{"formula": "amorphous HfO2 with 6.7 OH per nm²", "case": "surface Hf atom (bonded to 6 O, and to O of the adsorbate; 3.2 Å below the adsorbate-free surface's top heavy atom) beside reacted MeSO3H (split into CH3O3S (on Hf) and H (on O)), coverage 0.84 per nm²", "xc": "HSE06 ΔSCF on r2SCAN+rVV10 geometries", "remark": "its lab check passed, but had no case like this; one small patch, and a learned potential made the glass; other products may be lower; less sure for a transition metal in a compound", "core-level Hf 4f7/2 binding-energy shift (relative to the substrate's own line) [eV]": 0.36}
{"formula": "(101) surface of α-cristobalite SiO2 with a single-silanol density of 4.9 nm⁻²", "case": "Hf atom (in a molecule with no bond to the surface; bonded to 4 N) of intact adsorbed Hf(NEt2)4, at a coverage of 0.61/nm²", "xc": "PBEsol ΔSCF on r2SCAN+rVV10 geometries", "remark": "not checked against measurements; at best metastable, as a reacted form is lower; less sure for a transition metal in a compound", "core-level Hf 4f7/2 binding-energy shift (relative to Hf bonded to 4 N in gaseous Hf(NEt2)4) [eV]": 0.57}